First-principles data

Formula	Symmetry	System	Method	Remark	Result
5-layer stack of WSe2 in AbA BcB CaC BcB CaC stacking	-	stacking written from the bottom layer up, anion sites capitalized	HSE06 on r²SCAN+rVV10 geometries	not checked against measurements	atom-averaged electrostatic potential of layer 2 minus that of layer 1 (counting from the bottom) -37.3 mV; atom-averaged electrostatic potential of layer 3 minus that of layer 2 (counting from the bottom) -44.8 mV; atom-averaged electrostatic potential of layer 4 minus that of layer 3 (counting from the bottom) 43.7 mV; atom-averaged electrostatic potential of layer 5 minus that of layer 4 (counting from the bottom) -51.3 mV
Br5Nb	#62	-	r²SCAN+rVV10//rev-vdW-DF2	not checked against measurements	Δ_fG at T = 200 °C, harmonic, referenced to Nb(s) + Br2(g) at p(Br2) = 1 bar -0.943 eV atom⁻¹; Δ_fG at T = 300 °C, harmonic, referenced to Nb(s) + Br2(g) at p(Br2) = 1 bar -0.881 eV atom⁻¹; Δ_fG at T = 400 °C, harmonic, referenced to Nb(s) + Br2(g) at p(Br2) = 1 bar -0.819 eV atom⁻¹
amorphous InGaZnO4	-	O atom (bonded to 1 In, 1 Ga and 2 Zn; 2.98 Å from the defect) at an O vacancy holding one H (charge +1; as H on metal; the missing O was bonded to 2 Ga and 1 Zn; nearest metals Ga at 1.8 Å, Zn at 2.0 Å, Ga at 2.8 Å, In at 2.9 Å and In at 3.4 Å)	DFT (r2SCAN)	such values missed their lab check; a learned potential made the glass; includes a lasting rearrangement of the glass	nuclear quadrupole coupling constant C_Q of ¹⁷O -3.43 MHz; EFG tensor asymmetry 0.34
c-In2O3	-	N_{O}, charge 0, spin 1/2, about C1 symmetry, nucleus: O with 4 In at 2.15 to 2.25 Å, 2.89 Å from the atom with the most spin	hybrid DFT (HSE06)	-	¹⁷O principal hyperfine coupling constant (smallest in magnitude) 0.02 MHz; ¹⁷O HFC principal value A_ii (second largest in magnitude) -0.59 MHz; principal component of A(¹⁷O) with the largest absolute value -19.4 MHz; core-polarization contribution to the ¹⁷O isotropic hyperfine coupling constant 5.00 MHz
CsCl-type LuPd	#221	crystal structure from r2SCAN	DFT (r2SCAN)	-	⟨v_F⟩ 8.76 ×10⁵ m/s
bare molybdenum(110)	-	MoCl5 adsorbed on a full inhibitor layer of ethanethiol (bound by EtSH → C2H5S* + ½ H2; 5.9 per nm²), less one molecule per cell,, 1.54 nm² surface unit cell, gas-phase pressure of 10 Pa	transition-state theory on r²SCAN+rVV10	not checked against measurements; the inhibitors move aside, over an unknown barrier; with estimated vibrations	log10(θ) at adsorption-desorption equilibrium for the intact molecule, 400 °C, reactions ignored 0.0
adjacent Se vacancies on opposite sides of the layer in free-standing monolayer 1T-PtSe2	-	-	r²SCAN+rVV10	an unsure charge correction; such values missed their lab check	double donor level (2+/+) above E_v -0.60 eV; double donor level (2+/+) below E_c 2.17 eV; defect level ε(+2/+1) with respect to the vacuum level -6.55 eV
MoO2Cl2 adsorbed on hydroxylated β-Ga2O3(010), with 5.8 terminal OH and 5.8 bridging OH per nm²	-	coverage 0.73 per nm², intact	rev-vdW-DF2//r²SCAN+rVV10	not checked against measurements	binding energy to the surface (negative if bound) -1.29 eV
dissociative electron attachment to gas-phase Mo(CO)3(NH3) producing Mo(CO)2(NH3)⁻ and CO	-	-	PBE0-D3(BJ)//ωB97X-D3(BJ)	not checked against measurements	reaction threshold energy from thermochemistry at 0 K 2.00 eV
an isolated pair of neutral Si and Sr atoms	-	lowest electronic state found, relative to the separate atoms	scalar-relativistic ωB97M-V	not checked against measurements	two-body interaction energy at 1.1 Å separation 77.90 eV; two-body interaction energy at 1.2 Å separation 52.16 eV; two-body interaction energy at 1.3 Å separation 34.86 eV; two-body interaction energy at 1.4 Å separation 23.37 eV; two-body interaction energy at 1.5 Å separation 15.78 eV; two-body interaction energy at 1.6 Å separation 10.75 eV
SiO2(101) (α-cristobalite, OSiMe3: 2.4 nm⁻², OH: 2.4 nm⁻²)	-	F atom (bonded to C of the surface) of reacted ClF3 (split into CH3Cl (with CH3 from the slab, with no bond to the surface), CH3F (with CH3 from the slab, with no bond to the surface) and 2 × F (on Si)), θ = 0.61 nm⁻²	r²SCAN on r²SCAN+rVV10 geometries	one of several forms of this termination; other products may be lower	F Bader charge (ground state) -0.68 e; Bader charge of F with the core hole (hole charge included) 0.07 e; extra electrons in the adsorbate's Bader volumes with the core hole relative to the ground state (overestimate of charge transfer) 0.26
gas-phase dissociative ionization e⁻ + Zr(OMe)4 → Zr(OMe)3⁺ + OCH3 + 2 e⁻	-	-	r²SCAN-D4//ωB97X-D3(BJ)	not checked against measurements	reaction threshold energy from thermochemistry at 0 K 10.47 eV
shorted thin-film capacitor of wurtzite-structured Al0.67Sc0.33N(0001) with Ti-terminated TiN(111) as top and bottom electrodes	-	8 cation layers thick, ordered alloy with zigzag minority-cation chains, rock-salt TiN strained to match the film, abrupt single-domain model, interface with the polarization pointing toward it	r²SCAN+rVV10	not checked against measurements; the electrode is strained by up to 5.6%	areal density of Sc(film)–Ti(electrode) contacts 25.3 per nm²; closest Sc(film)···Ti(electrode) contact 2.77 Å; average Sc–Ti contact length (Sc in the film, Ti in the electrode) 3.68 Å; areal density of Al(film)–Ti(electrode) contacts 21.7 per nm²; closest Al(film)···Ti(electrode) contact 3.00 Å; average Al–Ti contact length (Al in the film, Ti in the electrode) 3.02 Å
bare Au(111)	-	ordered monolayer of the thiol C12H26S (R-SH → RS* + ½ H2, R = dodecyl)	rev-vdW-DF2	not checked against measurements; without the metal adatoms that real thiolates bind; without the herringbone reconstruction; a small difference, which magnifies errors	ΔE_rxn per additional molecule for a coverage change from 3.92 to 4.58 nm⁻² (exothermic if negative) -1.6 eV; ΔE_rxn per additional molecule for a coverage change from 4.58 to 5.49 nm⁻² (exothermic if negative) -0.5 eV
structurally distorted (100)-oriented cubic TaN with a bare surface	-	surface Ta atom (bonded to 5 N, and to 2 C of the adsorbate; 0.6 Å below the adsorbate-free surface's top heavy atom; one of 2 alike) beside intact adsorbed pyridine, θ = 0.65 nm⁻²	PBEsol ΔSCF on r²SCAN+rVV10 geometries	its lab check passed, but had no case like this; the thin slab distorts; the surface is metastable, as it has a lower form; the slab is probably too thin, so it may be 0.4 eV off; its calibration, in a metal, may not carry over	tantalum 4f7/2 electron binding energy below the Fermi level after calibration against a single experimental peak 23.74 eV
gas-phase dissociative ionization e⁻ + MoMeCl2 → MoCl2⁺ + CH3 + 2 e⁻	-	-	r²SCAN-D4//ωB97X-D3(BJ)	not checked against measurements	reaction threshold energy from thermochemistry at 0 K 10.91 eV
gaseous IrCl2Br2	-	name: dibromodichloroiridium	CCSD(T)//ωB97X-D3(BJ)	not checked against measurements	vertical detachment energy (VDE) of the anion 4.65 eV
the reaction Ru(cymene)(chd)* → Ru(cyclo[C(C(CH3)2)CHCHC(CH3)CHCH])(chd)* + H* on Ru(0001) precovered with 5.0 H per nm²	-	1.59 nm² cell, chd: 1,3-cyclohexadiene, cymene: p-cymene	optB88-vdW//rev-vdW-DF2	the same calculation in rev-vdW-DF2 missed its lab check on clean surfaces' barriers; the search may have missed a lower arrangement of the layer; any barrier to entering the layer is left out	energy of the activated complex relative to the reactant in the gas phase -1.28 eV
isolated neutral V–Ir diatomic system	-	state: lowest found, energy reference: free atoms	scalar-relativistic LDA	not checked against measurements; lacks spin-orbit coupling, which matters here	two-body interaction energy at 1 Å separation 128.9 eV; two-body interaction energy at 1.1 Å separation 74.50 eV; two-body interaction energy at 1.2 Å separation 41.27 eV; two-body interaction energy at 1.3 Å separation 20.82 eV; two-body interaction energy at 1.4 Å separation 8.499 eV; two-body interaction energy at 1.5 Å separation 1.240 eV
vitreous Al2SiO5	-	reaction Si-O + HF → Si-F + H-O of one molecule with one Si-O bond, at one 1.57 Å bond picked for a low transition state, with the attacked Si bonded to 4 O, and the leaving O to 1 Si and 1 Al at an angle of 121° to the bond, at the transition state	r²SCAN+rVV10	a learned potential made the glass; other bonds change too; the attacked bond doesn't fully break	Bader effective charge of the Si being attacked 3.25 e; Bader charge on the leaving O atom -1.56 e; Bader charge q of the F from the incoming molecule -0.82 e; Bader charge on the transferred H atom 0.68 e
gas-phase dissociative electron attachment e⁻ + Fe(chd)(CO)2 → Fe(CO)2⁻ + chd	-	chd: 1,3-cyclohexadiene	ωB97M-V//ωB97X-D3(BJ)	not checked against measurements; the double hybrid and the other functionals disagree; a ground state's spin is unsure; spin-contaminated	reaction threshold energy from thermochemistry at 0 K 0.87 eV
Si-site-doped SiGe (F-43m) with 7.3×10²⁰ In atoms per cm³ (3.12% of that sublattice)	-	ordered alloy, periodically repeated neutral dopants, lattice constants fixed at the undoped r2SCAN values, no SOC	DFT (r2SCAN)	not checked against measurements	E_V − E_F 0.272 eV; CBM position above E_F 0.932 eV
indium zinc oxide (amorphous, 1 In per 5 Zn)	-	O atom (bonded to 1 In and 3 Zn; 3.36 Å from the defect) at an O vacancy holding one H (charge -1; as H on metal; the missing O was bonded to 4 Zn; nearest metals Zn at 1.8 Å, Zn at 1.9 Å, Zn at 2.2 Å, Zn at 2.8 Å and Zn at 3.4 Å)	DFT (r2SCAN)	not checked against measurements; a learned potential made the glass; it may ionize in a larger cell; metals trap two of the electrons, and in HSE06 such forms are almost never as stable as charge +1; without the cell's charged background, about 0.2 eV higher per unit of positive charge; with the core hole its sign may differ	initial-state O 1s core-level binding energy shift relative to the O average in the defect-free film 0.50 eV; O 1s binding energy shift in the initial-state approximation, relative to the same atom without the defect 0.16 eV
bare tungsten(110)	-	reaction HfCl4 → HfCl3* + Cl* at a full inhibitor layer of acetic acid (bound by AcOH → C2H3O2* + ½ H2; 7.4 per nm²), 1.48 nm² supercell	optB88-vdW//r²SCAN+rVV10	not checked against measurements; the inhibitors move aside, over an unknown barrier	reaction energy from the separated reactants to the adsorbed products 0.35 eV
AlMe2Cl adsorbed on bare bixbyite Y2O3(111)	-	molecular adsorbate, areal density 0.52 nm⁻²	r²SCAN+rVV10	not checked against measurements; partly dissociated, with a bond stretched by over 18%	adsorption energy referenced to half a gas-phase [AlMe2Cl]2 molecule -2.88 eV
non-crystalline In–Ga–Zn oxide with [In]:[Ga]:[Zn] = 5:1:3	-	O atom (neighbours Zn at 1.91 Å (which has 4 O), In at 2.06 Å (3 O), In at 2.16 Å (6 O), Zn at 2.21 Å (5 O); 3.43 Å from the defect) at an O vacancy holding one H (charge 0; as H on metal; the missing O was bonded to 2 In, 1 Ga and 1 Zn; nearest metals Ga at 2.0 Å, In at 2.1 Å, In at 2.2 Å, Zn at 2.4 Å and In at 3.4 Å)	LAK on r²SCAN geometries	a learned potential made the glass; this form is never the stable one in HSE06	s-channel spin population in the atom's projector augmented-wave sphere 0.003 electrons; p component of the local spin magnetization in the PAW sphere 0.051 electrons
HfO2 (polar orthorhombic, Pca2_1) co-doped with Y on 6.25% and Ti on 3.12% of cation sites, with charge-compensating vacancies on 1.56% of the O sublattice	-	fully relaxed at zero stress, one Hf29Y2TiO63 special quasirandom structure, uniform switching path that exchanges the polar and spacer layers	DFT (r2SCAN)	not checked against measurements; another path to the same state is lower	polarization switching barrier 62.9 meV per formula unit
α-Al2O3	R-3c	F on O's site next to a vacancy of Al, charge 0, spin 1, about C1 symmetry, nucleus: O with 3 Al at 1.87 to 1.94 Å, with the most spin, mean of 2 alike	hybrid DFT (HSE06)	-	¹⁷O principal hyperfine coupling constant (smallest in magnitude) 36.5 MHz; ¹⁷O HFC principal value A_ii (second largest in magnitude) 36.7 MHz; principal component of A(¹⁷O) with the largest absolute value -147 MHz; core-polarization contribution to the ¹⁷O isotropic hyperfine coupling constant 51.2 MHz
β-Si3N4(0001) with NH2 and NH coverages of 6.0 and 6.0 nm⁻²	-	band of the antisymmetric Si-N stretch of N bonded to Hf and two Si (one mode per cell) at the reacting site after the step N-H* + Hf(OMe)4 → N-Hf(OMe)3* + MeOH, cell area 1.5 nm²	DFT-PBEsol	the product may have lower forms	average length of the stretching bonds 1.691 Å
Si segregated to the coincidence interface between Cu(111) and C-terminated 3C-SiC(-1-1-1)	-	substituting at the most open Cu lattice site, areal density one solute per 0.72 nm², 13:9 cell matching, rotation angle 13.9°, SiC in-plane strains of -1.4% and -1.4%	DFT (r2SCAN)	not checked against measurements; an idealized interface, with no sites tried inside the SiC	energy of the segregated solute minus that of the solute on a substitutional site in bulk Cu -0.02 eV
Si-I	-	N_{Si}–Zn_{Si} center, most stable geometry for each charge state	DFT (r2SCAN)	-	defect relaxation volume for q = 0 -21.7 Å^3; minimum dE_f/dε over defect orientations for biaxial tensile strain in the (001) plane, charge state 0 126 meV/%; (dE_f/dε_∥)_max over orientations, (001) biaxial strain, tension positive, q = 0 186 meV/%; strain derivative of the defect formation energy for uniaxial stress along [110] (tensile strain positive), charge state 0, minimum over defect orientations 45 meV/%; dE_f/dε for uniaxial stress ∥ [110] (ε > 0 in tension, q = 0, max. over orientations) 130 meV/%
the gas-phase reaction Nb(NEt2)5 → NbH(NEt2)4 + EtN=CHMe	-	-	ωB97M(2)//PBE0-D3(BJ)	not checked against measurements	ΔH(298 K) of reaction 117.6 kJ mol⁻¹